orthorhombic KCdF3 [Pnma], (001) surface, ending in 2 F over F / r²SCAN / surface energy 0.52 J/m2
Sc4Se3S2 [C2/m, No. 12], (31-2) surface plane, Sc4Se3S2 termination above Sc4Se3S2 / r²SCAN / surface energy 0.51 J/m2